First-principles data

We ran PBEsol on r2SCAN+rVV10 geometries on a slab model of the orthorhombic Pca21 ZrO₂ (001) surface (free-standing, 6 cation layers) (polar axis ∥ c, per 1×2 cell of 53 Å²: 2 OH⁻ on the positive face, 2 H⁺ on the negative face, 2 La-for-Zr substitutions, 1 O vacancy, with La in the surface cation layer at the negative end of the polarization) (remark: not checked against measurements) and found that its solution energy E_sol of La from hexagonal La₂O₃, with release of monoclinic ZrO₂ is -0.689 eV per La.